At the DFT (r2SCAN) level, tetragonal Cd1 Co1 O1 S1 (space group P4/nmm) (remark: doubtful) shows an energy of formation of -0.7 eV/atom.
According to DFT (LDA), rhombohedral Ti1 Zn6(0001) surface (space group R-3m) (6.9 Å film) has a calculated band gap of 0.0 eV.
According to DFT (PBEsol), monoclinic Be2 Se3 Zn1 (space group Cc) has a volume of 19 Å³/atom.
According to MS-PBEl, monoclinic Cu2 Hg1 S1 Se3 Si1(010) surface (space group Cm) (8.0 Å film) (remark: doubtful: it includes the strain energy of another functional's geometry) has a surface energy of 0.3 J/m2.
At the hybrid DFT (HSE06) level, tetragonal Ag1 Sc1 Se2 (space group P-42_1m) shows a calculated widest gap near the Fermi level of 1.380 eV and a calculated gap between filled and empty levels of 1.380 eV.
At the DFT (PBEsol) level, tetragonal ordered Ta2W2.5Mo0.5(110) surface (space group P4/mmm) (6.8 Å film) shows a surface energy of 3.3 J/m2.
At the DFT (PBEsol) level, ZnCdAs2O7 (space group P1) shows a calculated band gap of 1.8 eV.
At the vdW-DF3-opt2 level, the (11-20) surface of Y2SnN (space group P63/mmc) (8.7 Å film) shows a density of states within about 0.2 eV of the Fermi level of 0.641 states/eV per atom.
At the optB88-vdW level, orthorhombic Mo2 Nb3 W3(100) surface (space group Immm) (9.0 Å film) shows a density of states within about 0.2 eV of the Fermi level of 0.761 states/eV per atom.
According to PET-OMAD-S (machine-learned potential), the (100) surface of LaGaAl3 (space group I4mm) (8.5 Å film) has a surface energy of 0.8 J/m2.
At the DFT (PBEsol) level, a neutral vacant Sc site in orthorhombic Ca1 N4 Sc2 Si1 (space group Cmcm) (48-atom cell) (remark: doubtful: the moment doesn't fit the electron count, so bands are partly filled on this k-mesh) shows a net spin moment of the cell of 1.678 μB and a largest spin moment on one atom of 0.357 μB.
According to DFT (r2SCAN), Rh substituting for Ir in Ca4IrO6 (space group R-3c) (1 in 4) has a net spin moment of the cell of 4 μB and a largest spin moment on one atom of 0.688 μB.